{"formula": "threefold-coordinated Ga with a dangling bond, bonded to two As and one O, near the interface of Al₂O₃ on the cation-terminated In₀.₅Ga₀.₅As(001) surface", "case": "0.5 Å into the In0.5Ga0.5As from interface 1, the upper cation-terminated (001) face of In0.5Ga0.5As against Al2O3, total charge 0, reaction: among the atoms of Ga-H + HCl, a step that breaks Cl-H and forms In-Cl, Al-O and H-H", "xc": "HISS", "remark": "one path at one site in one model; the H2 is bound to the site; an end point may not be fully relaxed; not checked against measurements", "relative energy of the initial configuration (zero: neutral passivated defect alone + gaseous HCl) [eV]": 0.26}